RPBE gives the (31-3) surface of NiIn3 (Cm) (no spin) a surface energy γ of 0.56 J m⁻².

r2SCAN gives Ni2GaGe2 (P-3m1) a mass per unit volume of 7.83 g/cm³, a ΔE vs. competing phases of 149 meV per atom, an E_coh per atom of 4.11 eV per atom and a density of states at the Fermi level of 0.57 per eV per atom.

r2SCAN+U predicts that Ba4Ni3V(P2O7)4 (P1) has a mass per unit volume of 4.27 g/cm³ and a ΔE vs. competing phases of 12 meV per atom.

r2SCAN predicts that TlTi11Ge11TaO48 (Amm2) has a mass per unit volume of 5.61 g/cm³ and a ΔE vs. competing phases of 34 meV per atom.

PBEsol predicts that MoOsB2 (Imm2) has a bulk modulus B0 of 332 GPa.

r2SCAN predicts that Ca4CdO5 (C2/m) has a rigidity modulus of 74 GPa and a modulus of elasticity in tension of 184 GPa.

r2SCAN gives V2Ru3Ir3 (P-6m2) a mass per unit volume of 14.99 g/cm³, a ΔE vs. competing phases of 20 meV per atom, an E_coh per atom of 6.56 eV per atom and a density of states at the Fermi level of 1.02 per eV per atom.

r2SCAN gives LiPrCo26Ni14Al4B12 (R3m) a formation energy from the elements of -0.24 eV per atom.